First-principles data

formula; symmetry; theory; remark; ΔH_mix relative to Ag2ZnBr4 (I-4) and Li2ZnBr4 (I-4) [meV/atom]
LiAgZnBr4; I-4; LAK; doubtful: it includes the strain energy of another functional's geometry; 3.608